Computed values

* Ir (Fm-3m), cleavage fracture on a (111) plane decorated with As_Ir substitutional defects, Γ_As = 3.91 nm⁻² (1 per 4 primitive 2D cells), cell charge q = 0, cleaved between atomic planes spaced by 2.22 Å: RPBE on rescaled r²SCAN geometries (remark: the same calculation in r2SCAN missed its lab check) relaxed ΔW_sep per As atom (bulk-to-surface E_seg, negative if embrittling) -1.63 eV, relaxed (W_sep − W_sep,pure)/W_sep,pure -24.0 %